First-principles data

- HgZn₇Se₈ (space group P3m1), at the lattice parameters of HgZn₇S₈: HSE06 computed electronic band gap 1.79 eV
- strontium zincate (space group Pnma): r2SCAN lowest optical-branch frequency at the BZ center (negative for an imaginary mode) 42.14 cm⁻¹, ε∞ (isotropic average) 3.879, mean long-wavelength refractive index 1.970
- Pb₄O₂F₂IBr (space group Cmm2): HSEsol B0 38 GPa
- CuCdAlTe₃ (space group Cm): WC computed Eg^dir 0.512 eV
- Sn2AsTe (space group R-3m): SCAN+rVV10 computed electronic band gap 0.00 eV
- MgHgS₂ (space group R3m): PBEsol+D3(BJ) lowest optical-branch frequency at the BZ center (negative for an imaginary mode) 42.38 cm⁻¹
- Cu2SnS3 (space group Imm2), at 12 GPa: PBEsol lowest optical-branch frequency at the BZ center (negative for an imaginary mode) 40.87 cm⁻¹
- Hf6TeSe3 (space group Amm2): rVV10 enthalpy of formation -0.78 eV/atom